Computed values

Zn on C's site in 3C-SiC (space group F-43m) (charge +4, Zn relaxed off the site, like an interstitial beside a vacancy) was studied in r²SCAN, where its Zn–C distance for the 3 nearest C atoms among the neighbors of Zn and of its initial site equals 2.15 Å, its spring constant for stretching between zinc and each of the 3 closest carbon atoms adjacent to it or to its initial position equals 3.7 eV/Å², its Zn–Si distance for the 3 nearest Si atoms among the neighbors of Zn and of its initial site equals 2.27 Å, its spring constant for stretching between zinc and each of the 3 closest silicon atoms adjacent to it or to its initial position equals 8.1 eV/Å², its interatomic distance between Zn and the 4th nearest of the silicon atoms neighboring it or its starting position equals 3.41 Å and its Zn–Si stretching force constant for the 4th nearest Si among the neighbors of Zn and of its initial site equals -0.2 eV/Å².